Computed values

r2SCAN+rVV10 on rev-vdW-DF2 geometries gives an ordered monolayer of the carboxylic acid C3H6O2 (R-COOH → RCOO* + ½ H2, R = ethyl) on bare Ir(111) (4.49 molecules per nm², 2 per cell) (remark: this kind of calculation missed its lab check; such changes were mostly too negative) an overlayer-induced change in work function ΔW of -2.14 eV.